First-principles data

formula, space group, system, theory, remark, result
2H-MoTe2, P63/mmc, Al on Mo's site, r2SCAN+rVV10, this charge state isn't settled, "nearest-neighbour distance dNN of Al (neighbour: Te), charge +1 2.66 Å; Al displacement from the ideal lattice site, charge state +1 0.93 Å; nearest-neighbour distance dNN of Al (neighbour: Te), charge 0 2.68 Å; Al displacement from the ideal lattice site, charge state 0 0.35 Å"
rhombohedral Sb2Te3, R-3m, interstitial Al, r2SCAN+rVV10, -, "nearest-neighbour distance dNN of Al (neighbour: Te), charge +3 2.56 Å; nearest-neighbour distance dNN of Al (neighbour: Te), charge +1 2.63 Å"
trigonal Te, P3121, interstitial Al, HSE06, -, "nearest-neighbour distance dNN of Al (neighbour: Te), charge +3 2.60 Å; nearest-neighbour distance dNN of Al (neighbour: Te), charge +1 2.59 Å; nearest-neighbour distance dNN of Al (neighbour: Te), charge 0 2.58 Å"
monoclinic As₂Te₃, -, "Al_As, on the 4i site with 6 Te neighbours at a mean 2.88 Å", r2SCAN+rVV10, -, "nearest-neighbour distance dNN of Al (neighbour: Te), charge 0 2.73 Å; Al displacement from the ideal lattice site, charge state 0 0.06 Å"